Simulation summary

[r2SCAN] low-density non-crystalline InGaZnO4 (mass density 5.53 g/cm³), In atom (bonded to 5 O and 1 H; to 5 O without the defect; 1.92 Å from the defect) at an O vacancy holding one H (charge +1; as H on metal; the missing O was bonded to 2 In and 1 Ga; nearest metals Ga at 2.0 Å, In at 2.1 Å, In at 2.7 Å, Ga at 3.0 Å and Zn at 3.3 Å) (remark: not checked against measurements; a learned potential made the glass; without the cell's charged background, about 0.2 eV higher per unit of positive charge; with the core hole its sign may differ): initial-state In 1s binding energy relative to the average for indium in the defect-free film = 0.20 eV, initial-state indium 1s core-electron binding energy minus that of the same atom without the defect = 0.50 eV